{"compound": "silanol-terminated SiO₂(101) in the α-cristobalite structure, αOH = 4.9 OH/nm² (single silanols only)", "system": "reaction O-VOCl2* + H2O + H2O → O-VOCl(OH)* + HCl + H2O (co-reactant's ligand exchange; following O-H* + VOCl3 → O-VOCl2* + HCl; the grafted V is bonded to one O of the surface), 1.63 nm² supercell", "method": "rev-vdW-DF2//r²SCAN+rVV10", "remark": "r2SCAN+rVV10 missed its lab check on barriers", "activation barrier (from the adsorbed state) [eV]": 0.56, "transition-state energy (relative to the separated reactants) [eV]": -0.55, "reverse barrier (from the adsorbed products) [eV]": 0.06, "overall barrier (largest rise from any state to a later one, desorption included) [eV]": 1.17}